Calculated properties

Compound, Symmetry, Method, Remark, Result
SrAu5, F-43m, r²SCAN, -, density 14.48 g/cm³; energy above competing phases 29 meV/atom; cohesive energy 3.61 eV/atom; states at Fermi level 0.25 per eV per atom
Li4Mn2CuAs3, P63/mmc, r²SCAN, -, energy of formation -0.6 eV per atom
InAlWO6, P42nm, r²SCAN, -, energy of formation -2.4 eV per atom
CuInGeO4, R3m, r²SCAN, -, net moment 0.0 μB per atom
Li2AgSb, Fm-3m, HSE, -, density 5.75 g/cm³; energy above competing phases 60 meV/atom
PbF4 (lead(IV) fluoride), R3m, r²SCAN, -, net moment 0.0 μB per atom
Ba2Al2GeSi, P-6m2, r²SCAN, -, density 4.22 g/cm³; energy above competing phases 2 meV/atom; cohesive energy 3.82 eV/atom; states at Fermi level 0.46 per eV per atom
In4TeSe3, P3m1, r2SCAN+rVV10, -, density-of-states mass of the electrons 0.12 mₑ; electron mass in the lightest direction 0.09 mₑ; electron mass in the heaviest direction 0.15 mₑ; electrons' distance to the next band at their edge 1.16 eV; density-of-states mass of the holes 0.68 mₑ; hole mass in the lightest direction 0.11 mₑ
LiYMg2Sn2, P-3m1, r²SCAN, -, volume 23 Å³ per atom
SrRuPdAs2, I-4m2, r²SCAN, the magnetic order is undecided, net moment 0.0 μB per atom
RaTe3, P-421m, r2SCAN+rVV10, -, density 6.86 g/cm³; energy above competing phases -33 meV/atom; cohesive energy 3.35 eV/atom
LiRhBeAl, F-43m, GGA-PBEsol, -, logarithmic mean energy of the phonons that couple 19.1 meV; London penetration depth without defects 32 nm; coherence length without defects 599 nm; spread of the superconducting gap over the Fermi surface 30 %; product of λ and the phonons' mean square energy 398 meV²